Computed values

| Crystal | Space group | Case | Functional | Remark | Result |
|---|---|---|---|---|---|
| tantalum mononitride | P-6m2 | Cd in solid solution, rich limits set by the pure elements or spontaneous vacancies, ignoring other compounds | r2SCAN | this method missed its lab check; a structure wasn't relaxed in its final electronic state | equilibrium activation energy of diffusion by Ta vacancies, from its most stable site (Ta-rich) 6.59 eV; equilibrium activation energy of diffusion by Ta vacancies, from its most stable site (N-rich) 3.94 eV |
| tantalum monocarbide | Fm-3m | Rh in solid solution, rich limits set by the pure elements or spontaneous vacancies, ignoring other compounds | RPBE on r²SCAN geometries | the same calculation in r2SCAN missed its lab check | equilibrium activation energy of diffusion by Ta vacancies, from its most stable site (Ta-rich) 6.59 eV; equilibrium activation energy of diffusion by C vacancies, from its most stable site (Ta-rich) 3.50 eV; equilibrium activation energy of diffusion by Ta vacancies, from its most stable site (C-rich) 6.17 eV; equilibrium activation energy of diffusion by C vacancies, from its most stable site (C-rich) 4.75 eV |